First-principles data

| compound | case | functional | remark | log10 of the equilibrium fractional coverage by the intact molecule, ignoring reactions (250 °C) |
|---|---|---|---|---|
| a-SiO₂ with a surface OH coverage of 4.1 per nm² | H2 adsorbed on a full inhibitor layer of methanesulfonic acid (bound by MeSO3H + OH* → CH3SO3* + H2O; 3.4 per nm²), 10 Pa gas pressure, 1.45 nm² cell | transition-state theory on HSE06-D3(BJ)//r2SCAN+rVV10 | r2SCAN+rVV10 missed its lab check on layers' densities and losses; one patch of a glass that a learned potential made; the slab has a lower form | -7.3 |
| bare ruthenium(0001) | bis(ethylcyclopentadienyl)ruthenium adsorbed on a full inhibitor layer of C6H6 (bound by C6H6 → C6H6*; 2.5 per nm²), less one molecule per cell,, 10 Pa gas pressure, 1.57 nm² cell | transition-state theory on rev-vdW-DF2//r2SCAN+rVV10 | not checked against measurements; with estimated vibrations | -7.8 |